Calculations on α-silver gallium oxide in R-3m, no. 166 with r2SCAN+rVV10 yield a magnetization M of 0.00 μB/atom.

Calculations on SrRu3O9 in C2/m with r²SCAN yield a magnetization M of 0.00 μB/atom.